First-principles data

| crystal | symmetry | case | functional | result |
|---|---|---|---|---|
| monoclinic Ca1 Ni1 O4 Rh1 | C2/c | - | r2SCAN+U | Pugh's ratio B/G 2.67; speed of sound (longitudinal) 5.84 km s⁻¹; vt 2.92 km s⁻¹; average elastic wave velocity vm 3.27 km s⁻¹; Debye temperature 432 K; lower limit of lattice thermal conductivity 1.3 W/m-K |
| monoclinic S5 Sb2 Sr2 | P21/c | - | r2SCAN+rVV10 | Pugh's ratio B/G 1.91; speed of sound (longitudinal) 3.70 km s⁻¹; vt 2.06 km s⁻¹; average elastic wave velocity vm 2.29 km s⁻¹; Debye temperature 225 K; lower limit of lattice thermal conductivity 0.47 W/m-K |
| orthorhombic N8 Si5 Sr2 | Pmn21 | - | r²SCAN | conduction-band effective mass 1.20 m0 |
| orthorhombic Br4 Cs1 K1 Pd1 | Pmmm | - | r2SCAN+rVV10 | energy offset between the first and second valence bands 0.01 eV |
| monoclinic Ca2 In3 Pt2 Zn1 | Cm | - | r²SCAN | Im ε_inter at ħω = 3 eV 14; Im ε_inter at ħω = 5 eV 3.8 |
| hexagonal Br2 H1 Pu1 | P63/mmc | - | r2SCAN+rVV10 | net magnetization 0.00 Bohr magnetons per atom |
| NaGd(NH2)4 | C2/c | - | r²SCAN | average spin moment ms per Gd site including the moments it induces 7 Bohr magnetons |
| hexagonal Co1 P2 Sc6 | P-62m | - | r²SCAN | Im ε_inter at ħω = 3 eV 9.5; Im ε_inter at ħω = 5 eV 8.5 |
| triclinic H8 N2 O13 P4 Ti1 | P-1 | - | r2SCAN+rVV10 | elastic constant C11 97.5 GPa; elastic constant C12 19.7 GPa; elastic constant C13 17.6 GPa; elastic constant C22 84.5 GPa; elastic constant C23 9.6 GPa; elastic constant C33 40.8 GPa |
| orthorhombic B2 Ga1 Mg2 Ru5 | Pmc21 | 99Ru Mössbauer effect | r²SCAN | mean IS (vs. metallic Ru) -0.31 mm/s |
| monoclinic Bi2 Mg8 Sn1 | C2/m | - | r²SCAN | ρλ product along the least favorable axis 22.4 ×10⁻¹⁶ Ω m² |
| monoclinic Au11 La1 Zn1 | C2/m | - | r²SCAN | average atomic basin volume of lanthanum from Bader analysis 21.1 Å3; average atomic basin volume of gold from Bader analysis 19.4 Å3; average atomic basin volume of zinc from Bader analysis 11.2 Å3 |
| orthorhombic Ag4 Cu1 Ga2 | Cmmm | - | r²SCAN | electronic density of states at the Fermi level N(EF) 0.29 per eV per atom |
| monoclinic Al1 Ga1 Sn1 | P21/m | - | r²SCAN | bandwidth of hyperbolic dispersion 0.00 eV; average interband dielectric loss factor ε″ over the 800–2500 nm band 76 |
| BaSrPd4In2 | P-6m2 | - | r²SCAN | magnitude of the Sr quadrupole coupling constant 51.8 MHz; highest ν_NQR(Sr) 8.63 MHz; principal component of the electric field gradient at the indium site 19.9 ×10²¹ V/m²; electric field gradient asymmetry η at the indium nucleus 0.00; magnitude of the In quadrupole coupling constant 371 MHz; highest ν_NQR(In) 61.9 MHz |
| trigonal Cd1 Cl6 Cs1 In1 | P312 | - | r2SCAN+rVV10 | principal component of the electric field gradient at the cesium site -6.63 ×10²¹ V/m²; electric field gradient asymmetry η at the cesium nucleus 0.00; magnitude of the Cs quadrupole coupling constant 0.550 MHz; highest ν_NQR(Cs) 0.118 MHz; principal component of the electric field gradient at the cadmium site 0.89 ×10²¹ V/m²; electric field gradient asymmetry η at the cadmium nucleus 0.00 |
| tetragonal P3 Pd4 Sr2 | I-4m2 | - | r²SCAN | plasma frequency 3.27 eV; vF,rms 4.78 ×10⁵ m/s; resistivity–mean free path product (ρλ) 22.8 ×10⁻¹⁶ Ω m²; ħω_p,min 1.94 eV; largest intraband plasma frequency 3.76 eV; figure of merit ρλ along the optimal transport axis 17.3 ×10⁻¹⁶ Ω m² |
| monoclinic Co1 In1 La1 | C2/m | - | r²SCAN | plasma frequency 1.94 eV; vF,rms 2.54 ×10⁵ m/s; resistivity–mean free path product (ρλ) 35.5 ×10⁻¹⁶ Ω m²; ħω_p,min 1.38 eV; largest intraband plasma frequency 2.27 eV; figure of merit ρλ along the optimal transport axis 26.4 ×10⁻¹⁶ Ω m² |
| trigonal Pd1 Rh1 | P3m1 | - | r²SCAN | electronic density of states at the Fermi level N(EF) 1.57 per eV per atom |
| tetragonal Au1 Ca1 Cu1 Ga2 | I-4m2 | - | r²SCAN | 4p orbital population per Ga atom (occupied states) 2.7; mean energy of the filled gallium 4p states measured from the Fermi level -2.86 eV |
| rhombohedral Ce4 S12 Si3 | R3c | - | r²SCAN | 5d orbital population per Ce atom (occupied states) 1.6; 4f orbital population per Ce atom (occupied states) 1.2; Ce 4f-band center vs. VBM (occupied states) -0.28 eV; 3p orbital population per Si atom (occupied states) 2.1; 3p orbital population per S atom (occupied states) 4.6; S 3p-band center vs. VBM (occupied states) -3.21 eV |
| Sr2AgZn | P21/m | - | r²SCAN | elastic constant C11 37.4 GPa; elastic constant C12 22.1 GPa; elastic constant C13 18.2 GPa; elastic constant C22 47.2 GPa; elastic constant C23 23.3 GPa; elastic constant C33 39.9 GPa |
| Y2Fe3Rh2B4 | Fmmm | - | r²SCAN | E_form -0.48 eV atom⁻¹ |
| half-Heusler LiAlGe | - | - | r²SCAN | electron DOS effective mass 0.62 m0; effective DOS Nc (T = 300 K) 1.2e+19 cm⁻³; energy separation between the two lowest conduction bands 1.06 eV; hole mass 0.23 m0; valence-band density-of-states effective mass 1.0 m0; Nv at 300 K 2.6e+19 cm⁻³ |